Calculated properties

With PBEsol (partly with r²SCAN force constants) + T-matrix, we obtain for the C interstitial in zinc-blende indium monophosphide (q = +2) (remark: not checked against measurements; the defect's scattering is probably a little low; a charged defect's resonance can depend on the cell's size; from a small supercell, whose images affect the defect strongly) a lowest resonance frequency of phonon scattering from scattering phase shifts, sharp and broad resonances alike of 1.1 THz.

With PBEsol (partly with r²SCAN force constants) + T-matrix, we obtain for P on Al's site in wurtzite AlN (P63mc) (neutral) (remark: not checked against measurements) a lowest resonance frequency of phonon scattering from scattering phase shifts, sharp and broad resonances alike of 4.1 THz.